Calculated properties

* vitreous Si2N2O, reaction Si-N + CH3OH → Si-OCH3 + H-N of one molecule with one Si-N bond, at the transition state, for one typical 1.75 Å Si–N bond, with the attacked Si bonded to 1 O and 3 N and the leaving N to 3 Si at 87° and 134° to the bond: r2SCAN+rVV10 (remark: a learned potential made the glass; other bonds change too; the attacked bond doesn't fully break) partial charge of the attacked silicon from Bader analysis 3.14 e, q_Bader(leaving N) -2.13 e, atoms-in-molecules (AIM) net charge of the molecule's oxygen -1.29 e, Bader charge of the transferred hydrogen 0.54 e
* amorphous SiOC (9 at.% C, no H, modeled as Si42C10O64), reaction Si-C + HBr → Si-Br + H-C of one molecule with one Si-C bond, in the product, attacked Si[3O, 1C] on a representative 1.85 Å bond, leaving C[4Si] at 106°, 114°, 122° to the bond: r2SCAN+rVV10 (remark: the glass is a bond-switching model) partial charge of the attacked silicon from Bader analysis 3.12 e, q_Bader(leaving C) -2.12 e, atoms-in-molecules (AIM) net charge of the molecule's bromine -0.67 e, Bader charge of the transferred hydrogen 0.08 e
* fluorosilicate glass (SiOF) with 7% F (modelled as Si36F8O68), reaction Si-O + H2S → Si-SH + H-O of one molecule with one Si-O bond, at one 1.63 Å bond picked for a low transition state, with the attacked Si bonded to 4 O, and the leaving O to 2 Si at an angle of 132° to the bond, with the molecule beside it, before it reacts: r2SCAN+rVV10 (remark: the glass is a bond-switching model) partial charge of the attacked silicon from Bader analysis 3.27 e, q_Bader(leaving O) -1.62 e, atoms-in-molecules (AIM) net charge of the molecule's sulfur 0.02 e, Bader charge of the transferred hydrogen 0.01 e
* low-density a-SiO2, reaction Si-O + H2 → Si-H + H-O of one molecule with one Si-O bond, in the transition-state structure for one 1.62 Å bond of the attacked SiO4 unit, selected for a low-energy TS, the leaving O bridging 2 Si at an angle of 129°: r2SCAN+rVV10 (remark: the glass is a bond-switching model) partial charge of the attacked silicon from Bader analysis 3.21 e, q_Bader(leaving O) -1.55 e, Bader effective charge of the attacking H atom from the molecule -0.58 e, Bader charge of the transferred hydrogen 0.56 e
* silicon-rich hydrogenated amorphous silicon nitride (SiN:H) with 13% H (modelled as Si52N56H16), reaction Si-N + HCl → Si-Cl + H-N of one molecule with one Si-N bond, at one 1.76 Å bond picked for a low transition state, with the attacked Si bonded to 3 N and 1 Si, and the leaving N to 3 Si at angles of 106° and 117° to the bond, in the product: r2SCAN+rVV10 (remark: the glass is a bond-switching model; the attacked bond doesn't fully break) partial charge of the attacked silicon from Bader analysis 2.46 e, q_Bader(leaving N) -2.02 e, atoms-in-molecules (AIM) net charge of the molecule's chlorine -0.75 e, Bader charge of the transferred hydrogen 0.47 e
* low-k organosilicate glass (SiCOH) with a 1:1 CH3:Si ratio (Si22C22O33H66 supercell), reaction Si-O + CH3OH → Si-OCH3 + H-O of one molecule with one Si-O bond, unreacted molecule next to one representative bond, d(Si–O) = 1.62 Å, ∠Si–O–Si = 132°, attacked Si bound to 3 O + 1 C, leaving O to 2 Si: r2SCAN+rVV10 (remark: the glass is a bond-switching model) partial charge of the attacked silicon from Bader analysis 3.15 e, q_Bader(leaving O) -1.64 e, atoms-in-molecules (AIM) net charge of the molecule's oxygen -1.19 e, Bader charge of the transferred hydrogen 0.62 e
* OSG network (SiCOH) of composition Si32C16O48H32 whose bridging units are 25% CH2, reaction Si-C + HBr → Si-Br + H-C of one molecule with one Si-C bond, at one 1.87 Å bond picked for a low product, with the attacked Si bonded to 2 O and 2 C, and the leaving C to 2 H and 2 Si at angles of 103°, 114° and 116° to the bond, with the molecule beside it, before it reacts: r2SCAN+rVV10 (remark: the glass is a bond-switching model) partial charge of the attacked silicon from Bader analysis 3.05 e, q_Bader(leaving C) -1.44 e, atoms-in-molecules (AIM) net charge of the molecule's bromine -0.22 e, Bader charge of the transferred hydrogen 0.22 e
* hydrogenated amorphous silicon carbide (a-SiC:H, 42 at.% H, Si40C44H60 cell), reaction Si-H + HBr → Si-Br + H2 of one molecule with one Si-H bond, at one 1.48 Å bond picked as typical, with the attacked Si bonded to 1 H and 3 C, and the leaving H to 1 Si, at the transition state: r2SCAN+rVV10 (remark: the glass is a bond-switching model) partial charge of the attacked silicon from Bader analysis 2.68 e, q_Bader(leaving H) -0.25 e, atoms-in-molecules (AIM) net charge of the molecule's bromine -0.57 e, Bader charge of the transferred hydrogen 0.10 e
* glassy SiO_x at x = 1.75 (Si40O70 structural model), reaction Si-Si + H2 → Si-H + H-Si of one molecule with one Si-Si bond, at one 2.35 Å bond picked as typical, with the attacked Si bonded to 3 O and 1 Si, and the leaving Si to 3 O and 1 Si at angles of 105°, 112° and 116° to the bond, before the molecule comes: r2SCAN+rVV10 (remark: the glass is a bond-switching model) partial charge of the attacked silicon from Bader analysis 2.47 e, q_Bader(leaving Si) 2.44 e
* amorphous TiSi2O6, reaction Si-O + H2O → Si-OH + H-O of one molecule with one Si-O bond, at one 1.61 Å bond picked as typical, with the attacked Si bonded to 4 O, and the leaving O to 2 Si at an angle of 134° to the bond, in the product: r2SCAN+rVV10 (remark: a learned potential made the glass; other bonds change too; the attacked bond doesn't fully break) partial charge of the attacked silicon from Bader analysis 3.24 e, q_Bader(leaving O) -1.53 e, atoms-in-molecules (AIM) net charge of the molecule's oxygen -1.41 e, Bader charge of the transferred hydrogen 0.69 e
* borophosphosilicate glass with a 3:2:14 molar ratio of boron to phosphorus to silicon (model composition Si28B6P4O75), reaction Si-O + CH3OH → Si-OCH3 + H-O of one molecule with one Si-O bond, at one 1.64 Å bond picked for a low product, with the attacked Si bonded to 4 O, and the leaving O to 1 P and 1 Si at an angle of 137° to the bond, in the product: r2SCAN+rVV10 (remark: the glass is a bond-switching model) partial charge of the attacked silicon from Bader analysis 3.26 e, q_Bader(leaving O) -1.44 e, atoms-in-molecules (AIM) net charge of the molecule's oxygen -1.39 e, Bader charge of the transferred hydrogen 0.68 e
* vitreous HfSiO4, reaction Si-O + CH3OH → Si-OCH3 + H-O of one molecule with one Si-O bond, unreacted host alone, at one 1.6 Å bond selected for a low saddle-point energy, between the attacked Si (bonded to 4 O) and the leaving O (bonded to 2 Si, bond angle 130°): r2SCAN+rVV10 (remark: a learned potential made the glass) partial charge of the attacked silicon from Bader analysis 3.25 e, q_Bader(leaving O) -1.63 e
* porous low-k organosilicate glass (SiCOH) with two methyl groups per three Si atoms (simulated as Si27C18O45H54), reaction Si-CH3 + HBr → Si-Br + CH4 of one molecule with one Si-CH3 bond, after the molecule has cleaved one typical 1.84 Å bond between the attacked Si center with 3 O and 1 C ligands and a leaving C connected to 3 H and 1 Si at 110, 111 and 111 degrees to that bond: r2SCAN+rVV10 (remark: the glass is a bond-switching model) partial charge of the attacked silicon from Bader analysis 3.15 e, atoms-in-molecules (AIM) net charge of the molecule's bromine -0.71 e
* organosilicate glass (SiCOH) with one methyl group to three Si (modelled as Si30C10O55H30), reaction Si-O + HBr → Si-Br + H-O of one molecule with one Si-O bond, at one 1.63 Å bond picked for a low product, with the attacked Si bonded to 3 O and 1 C, and the leaving O to 2 Si at an angle of 151° to the bond, in the product: r2SCAN+rVV10 (remark: the glass is a bond-switching model) partial charge of the attacked silicon from Bader analysis 3.03 e, q_Bader(leaving O) -1.45 e, atoms-in-molecules (AIM) net charge of the molecule's bromine -0.70 e, Bader charge of the transferred hydrogen 0.63 e
* amorphous Si40O40N18C10H14 cell representing SiOCN with 11 at.% H, reaction Si-O + CH3OH → Si-OCH3 + H-O of one molecule with one Si-O bond, product state for one representative 1.6 Å bond, attacked Si coordinated to 3 O and 1 C, leaving O coordinated to 2 Si at 120° to that bond: r2SCAN+rVV10 (remark: the glass is a bond-switching model; other bonds change too; the attacked bond doesn't fully break) partial charge of the attacked silicon from Bader analysis 3.16 e, q_Bader(leaving O) -1.52 e, atoms-in-molecules (AIM) net charge of the molecule's oxygen -1.45 e, Bader charge of the transferred hydrogen 0.67 e
* P-doped amorphous SiO2 (PSG) with eight Si atoms for every P atom (simulation cell Si32P4O74), reaction Si-O + CH3OH → Si-OCH3 + H-O of one molecule with one Si-O bond, at one 1.63 Å bond picked for a low transition state, with the attacked Si bonded to 4 O, and the leaving O to 1 P and 1 Si at an angle of 155° to the bond, with the molecule beside it, before it reacts: r2SCAN+rVV10 (remark: the glass is a bond-switching model) partial charge of the attacked silicon from Bader analysis 3.27 e, q_Bader(leaving O) -1.58 e, atoms-in-molecules (AIM) net charge of the molecule's oxygen -1.27 e, Bader charge of the transferred hydrogen 0.66 e
* vitreous Zn2SiO4, reaction Si-O + H2 → Si-H + H-O of one molecule with one Si-O bond, at one 1.65 Å bond picked for a low product, with the attacked Si bonded to 4 O, and the leaving O to 1 Si and 2 Zn at angles of 91° and 111° to the bond, before the molecule comes: r2SCAN+rVV10 (remark: a learned potential made the glass) partial charge of the attacked silicon from Bader analysis 3.22 e, q_Bader(leaving O) -1.46 e
* vitreous MgSiO3, reaction Si-O + H2 → Si-H + H-O of one molecule with one Si-O bond, one Si–O site (1.56 Å) chosen for a low transition state, Si attacked and bonded to 4 O, O leaving and bonded to 1 Si and 1 Mg at 144° to the bond, at the saddle point of the reaction: r2SCAN+rVV10 (remark: a learned potential made the glass; the attacked bond doesn't fully break) partial charge of the attacked silicon from Bader analysis 3.20 e, q_Bader(leaving O) -1.52 e, Bader effective charge of the attacking H atom from the molecule -0.60 e, Bader charge of the transferred hydrogen 0.58 e
* amorphous SiO2 with one OH group per six Si atoms (Si36O75H6 model), reaction Si-OH + CH3OH → Si-OCH3 + H2O of one molecule with one Si-OH bond, at one 1.61 Å bond picked as typical, with the attacked Si bonded to 4 O, and the leaving O to 1 H and 1 Si at an angle of 127° to the bond, in the product: r2SCAN+rVV10 (remark: the glass is a bond-switching model) partial charge of the attacked silicon from Bader analysis 3.26 e, atoms-in-molecules (AIM) net charge of the molecule's oxygen -1.39 e
* vitreous La2Si2O7, reaction Si-O + NH3 → Si-NH2 + H-O of one molecule with one Si-O bond, at one 1.64 Å bond picked for a low product, with the attacked Si bonded to 4 O, and the leaving O to 1 Si and 2 La at angles of 86° and 165° to the bond, in the product: r2SCAN+rVV10 (remark: a learned potential made the glass; other bonds change too) partial charge of the attacked silicon from Bader analysis 3.19 e, q_Bader(leaving O) -1.36 e, atoms-in-molecules (AIM) net charge of the molecule's nitrogen -1.65 e, Bader charge of the transferred hydrogen 0.64 e